| Formula | Space group | Case | Method | Result |
|---|---|---|---|---|
| monoclinic Ir$_3$Ni$_7$ | C2/m, #12 | - | r2SCAN+rVV10 | electronic density of states near the Fermi level (within about 0.2 eV) 1.636 states/eV per atom |
| rhombohedral C$_4$Zr$_5$ | R$\bar{3}$m, #166 | (10$\bar{1}$1) surface, 11.5 Å slab | r2SCAN meta-GGA | work function Φ 3.25 eV |